4-cation-layer free-standing (110) slab of α-PbO2-structured TiO2 (Pbcn), indices for (a, b, c) = (4.5, 5.5, 4.9) Å, 2 HF(ads) per 35 Å² on each side by PBEsol on r²SCAN+rVV10 geometries (remark: not checked against measurements; these methods wrongly put other TiO2 phases below rutile) => energy relative to the bulk rutile (P42/mnm) phase and free HF at 0 K -157.1 meV per cation, energy of the crystal that it was cut from relative to the bulk rutile (P42/mnm) phase -23.0 meV per cation